Calculated properties

Crystal; Symmetry; System; Theory; Remark; Result
FeSi-type ruthenium monosilicide; P2_13; -; r2SCAN meta-GGA; -; volume 13 Å³/atom
ordered MnS0.5Se0.5; P3m1; -; DFT (PBEsol); "not the ground state; doubtful"; "density of states within about 0.2 eV of the Fermi level 0.435 states/eV per atom; spin polarisation near the Fermi level -40.40 %"
BaSrTa2O6; P4/mmm; -; DFT (PBE); -; volume 14 Å³/atom
ordered Ge2.5Si0.5N4; F-43m; uniaxial [001] strain of +1%; DFT-LDA; -; theoretical smallest direct gap 1.679 eV
ordered Si0.5Sn0.5; P3m1; -; PET-MAD-S 1.6 (machine-learned potential); -; "shear modulus (Hill average) 31.70 GPa; Young's modulus (Hill average) 80.50 GPa; elastic constant C11 104.0 GPa; elastic constant C12 42.34 GPa; elastic constant C13 26.64 GPa; elastic constant C33 124.9 GPa"
LaCu2; P6/mmm; at 1.5 GPa; LAK; -; "density of states within about 0.2 eV of the Fermi level 0.569 states/eV per atom; mean Fermi velocity 5.682 10⁵ m/s"
TaNbCN; R3m; -; DFT (PBEsol); -; "lattice constant a 3.127 Å; lattice constant c 15.36 Å; density 11.49 g/cm³; mean distance to the nearest neighbour 2.179 Å"
Ta3VN4O4; Cm; uniaxial [010] strain of -3%; RPBE; -; volume 13 Å³/atom
NaAg4Br5; C2/m; -; WC; -; mean electron effective mass 0.21 m_e
PtPdSi2; P21/m; -1.5% uniaxial strain along [100]; PW91; -; density of states within about 0.2 eV of the Fermi level 0.235 states/eV per atom
NiCoB2; Pmn21; -; DFT (PBEsol); -; volume 8 Å³/atom
InAl3O6; R32; +2% biaxial strain in the (0001) plane; HSE06@PBE; -; theoretical band gap 5.1 eV
WMoO6; -; sheet, -0.75% biaxial strain in its plane; DFT-LDA; doubtful; electron affinity 7.7 eV
SnSSe; -; sheet, +1.5% biaxial strain in its plane; PET-MAD-S 1.6 (machine-learned potential); -; "energy relative to the unstrained cell 5.059 meV/atom; mean in-plane stress, positive in tension 1.286 N/m"
PtSeTe; P3m1; -; DFT (PBE); -; "density of states within about 0.2 eV of the Fermi level 0.335 states/eV per atom; mean Fermi velocity 5.386 10⁵ m/s"
SrS2; I4/mmm; -; rSCAN; -; theoretical smallest direct gap 1.981 eV